## Y4SiPTe2 (space group Imma)
r²SCAN results
V/N: 26.8 Å3/atom

## Al4P3As (space group No. 160), in the unit cell of Ga4P3As
r²SCAN results
lowest q = 0 optical phonon frequency ν_opt (minus sign if imaginary): 73.80 cm-1
average high-frequency dielectric constant: 7.514
n_∞ (orientational average): 2.741
n_e − n_o: 0.001

## intermetallic Ti5WRu4 (space group No. 123)
r²SCAN results
a-axis lattice constant: 3.078 Å
c-axis lattice parameter: 15.59 Å
ρ: 9.306 g cm⁻³
average nearest-neighbor distance ⟨d_NN⟩: 2.665 Å
d_min(W–first shell): 2.726 Å
maximum distance from W to its first-shell neighbors: 3.206 Å

## LaY2B6 (space group R-3m)
GGA-PBEsol results
D(E) averaged from about 0.2 eV below to about 0.2 eV above E_F: 0.442 states/eV per atom